Crystal  Symmetry  System  Functional  Formation energy with Fermi level in mid gap [eV]
orthorhombic CaAl4S7  No. 31  Al vacancy, site 4b at 0.25 0.84 0.73, in the growth that favours it most  r2SCAN with HSE06 band edges  1.74